Calculations on the Nb–O complex (Nb$_{Zr}$–O$_{i}$) in monoclinic zirconium dioxide (P2$_{1}$/c, #14) (-2 charge state, S = 1/2, symmetry close to C1) with r²SCAN on HSE06 geometries yield an integrated spin density summed over all Nb sites of 0.75 electrons, an integrated spin density summed over all O sites of 0.19 electrons and an integrated spin density summed over all Zr sites of 0.06 electrons.